the TiN/o-Hf0.5Zr0.5O2/TiN stack in short circuit ((001)-oriented Pca2_1 film, Ti-terminated (111) electrodes) (8 cation planes thick, ordered alloy, rock-salt TiN strained to fit the film, abrupt single-domain model, polarization counted from cubic fluorite, with 1/2 F added for each outermost cation at its top interface, polarized toward the top interface, at the interface that the polarization points toward) was studied in r2SCAN+rVV10 (remark: not checked against measurements; the film reconstructed here), where its area-normalised count of contacts from film hafnium to electrode titanium equals 12.6 per nm², its shortest contact distance between film Hf and electrode Ti atoms equals 2.82 Å, its ⟨d⟩ of Hf(film)–Ti(electrode) contacts equals 3.27 Å, its area-normalised count of contacts from film zirconium to electrode titanium equals 13.9 per nm², its shortest contact distance between film Zr and electrode Ti atoms equals 2.92 Å and its ⟨d⟩ of Zr(film)–Ti(electrode) contacts equals 3.37 Å.